First-principles data

Within DFT-r2SCAN, TaIrSi in Pnma, No. 62 is found to have a net spin moment of 0.00 μB/atom.
Within r2SCAN+rVV10, Rb6Cu4Pd5S12 in C2/m is found to have a mean atomic volume of 23.6 A^3/atom.
Within DFT-r2SCAN, WBeB in P-6m2 is found to have a heat of formation of -0.29 eV atom⁻¹.
La4Fe3ZnSi4 in P-42m, No. 111 was studied in DFT-r2SCAN, where its D_calc equals 5.95 g/cm^3, its cohesive energy E_c equals 4.65 eV atom⁻¹ and its density of states at the Fermi level equals 0.68 per eV per atom.
PbSnMoO6 in P3, No. 143 was studied in DFT-r2SCAN, where its heat of formation equals -1.78 eV atom⁻¹.
Na2AgO2 in Immm, No. 71 was studied in DFT-r2SCAN, where its net spin moment equals 0.00 μB/atom.
Within BEEF-vdW, VBSeS3 in C2/m, No. 12 (compare: mixture) (remark: relaxed again to a volume 10% larger than its try's) is found to have a BEEF-vdW formation energy of -0.568 eV atom⁻¹, a BEEF-vdW ensemble standard deviation of the formation energy of 0.073 eV atom⁻¹, a spread in the energy relative to the mixture of competing phases of 23 meV per atom and an ensemble fraction with E < E(competing-phase mixture) of 19 %.
NbRuIn2Sn3 in Fmm2, No. 42 was studied in DFT-r2SCAN, where its heat of formation equals -0.08 eV atom⁻¹.
Within DFT-r2SCAN, the (010) surface of Mn2RhPd2 in Cmmm is found to have a surface energy σ of 1.53 J m⁻².
Within DFT-r2SCAN, Y2MgO4 in P21/m, No. 11 is found to have a heat of formation of -3.53 eV atom⁻¹.
Within DFT-r2SCAN, LiCo2O4 spinel is found to have a mean atomic volume of 8.9 A^3/atom.
CoGaB in Pmma, No. 51 was studied in DFT-r2SCAN, where its mean atomic volume equals 11.1 A^3/atom.
NaLiInGe in P-3m1 was studied in DFT-r2SCAN, where its heat of formation equals -0.28 eV atom⁻¹.
Within DFT-r2SCAN, Ga4O3 in Pbca, No. 61 is found to have a net spin moment of 0.00 μB/atom.
Within r2SCAN+rVV10, Li2IrPtCdAl3 in Pmm2, No. 25 is found to have a net spin moment of 0.00 μB/atom.
Within vdW-DF-cx, pyrite-type cobalt diselenide (remark: the magnetic order is undecided) is found to have a net spin moment of 0.12 μB/atom.